Calculated properties

rev-vdW-DF2 run on two-quintuple-layer α-In2Se3 slab (tetrahedral sides adjoining the van der Waals gap) during interlayer slip from AcBbA-BcCaB to AcBbA-CaAbC, at +4% biaxial strain, sites lettered from the bottom, anions in capitals (remark: the same calculation in r2SCAN+rVV10 missed its lab check; sensitive to the choice of valence shells) finished: width of a shear domain wall (Frenkel-Kontorova model) = 2.83 nm
optB86b-vdW run on bilayer WSe2 (0° twist, sliding from AbA BcB to AbA CaC), under a vertical pressure of 4 GPa, sites lettered from the bottom, anions in capitals (remark: the same calculation in r2SCAN+rVV10 missed its lab check; sensitive to the choice of valence shells) finished: width of a shear domain wall (Frenkel-Kontorova model) = 2.58 nm
DFT (LDA) run on a parallel bilayer of MoSe2 sliding from AbA BcB to AbA CaC stacking, at -2% biaxial strain, sites lettered from the bottom, anions in capitals (remark: the same calculation in r2SCAN+rVV10 missed its lab check) finished: width of a shear domain wall (Frenkel-Kontorova model) = 3.84 nm
r²SCAN+rVV10 run on antiparallel BL PtSe2 in the AbC AcB → AbC BaC sliding transition, under a vertical pressure of 8 GPa, sites lettered from the bottom, anions in capitals (remark: this method missed its lab check) finished: width of a shear domain wall (Frenkel-Kontorova model) = 1.66 nm
r²SCAN+rVV10 run on a parallel bilayer of H-MoTe2 sliding from AbA BcB to AbA CaC stacking, at -4% biaxial strain, sites lettered from the bottom, anions in capitals (remark: this method missed its lab check) finished: width of a shear domain wall (Frenkel-Kontorova model) = 4.47 nm
rev-vdW-DF2 run on bilayer WS2 (0° twist, sliding from AbA BcB to AbA CaC), at -4% biaxial strain, sites lettered from the bottom, anions in capitals (remark: the same calculation in r2SCAN+rVV10 missed its lab check; sensitive to the choice of valence shells) finished: width of a shear domain wall (Frenkel-Kontorova model) = 4.93 nm